| Crystal | Case | Method | Remark | Result |
|---|---|---|---|---|
| free-standing (001) slab of monoclinic (P21/c) HfO2 with 6 cation layers | 2×1 cell, bare, doped with 1 Ti for Hf per 53 Å² cell, dopants in the outermost cation layer | PBEsol on r²SCAN+rVV10 geometries | not checked against measurements | E_sol (from rutile TiO2, releasing m-HfO2) -0.316 eV per Ti; change in vacuum-level offset upon doping (face nearer the dopants minus far face) 0.02 eV |
| a free-standing (101) film of 6 cation layers cut from tetragonal (P42/nmc) ZrO2 | indexed on a 3.6 × 3.6 × 5.2 Å cell, bare, doped with 1 Ti for Zr per 45 Å² cell, dopants in the second cation layer | r²SCAN on r²SCAN+rVV10 geometries | not checked against measurements | E_sol (from rutile TiO2, releasing m-ZrO2) 0.158 eV per Ti; change in vacuum-level offset upon doping (face nearer the dopants minus far face) 0.01 eV |
| a free-standing (101) film of 6 cation layers cut from tetragonal (P42/nmc) Hf0.5Zr0.5O2 | indexed on a 3.6 × 3.6 × 5.2 Å cell, Hf and Zr in alternate planes, bare, doped with 1 Ti for Hf per 45 Å² cell, dopants in the outermost cation layer | one-shot HSE06 on r²SCAN+rVV10 orbitals and geometries | not checked against measurements; the doped film is only metastable | E_sol (from rutile TiO2, releasing m-HfO2) 0.055 eV per Ti |